Simulation summary

- Lu [#194]: DFT (r2SCAN) bulk modulus B 47 GPa [lab value: bulk modulus 47.6 GPa (hcp)]
- Ir2RhPt [#99]: DFT (PBE) N(E) within ~0.2 eV of EF 1.125 states/eV per atom, mean carrier speed at the Fermi energy 4.664 10⁵ m/s, unscreened plasma energy averaged over polarisation directions 7.493 eV, ħω_p,ab 7.915 eV, Drude plasma energy ħω_p along the c axis 6.568 eV, orientationally averaged ρλ figure of merit 4.949 10⁻¹⁶ Ω m²
- ScYGaN3 [#156]: DFT (r2SCAN) electron effective mass 0.38 m_0
- Sr2N [R-3m], on the lattice of Ca2N: r²SCAN+SOC N(E) within ~0.2 eV of EF 0.311 states/eV per atom, mean carrier speed at the Fermi energy 4.680 10⁵ m/s